HSE06+D3(BJ) gives ZrSnTi2Te8 (C2/m) (remark: doubtful: the cell and its end members may not have kept one structure) an energy of mixing from ZrTiTe4 and SnTiTe4 in the P2/m structure of 28.08 meV/atom.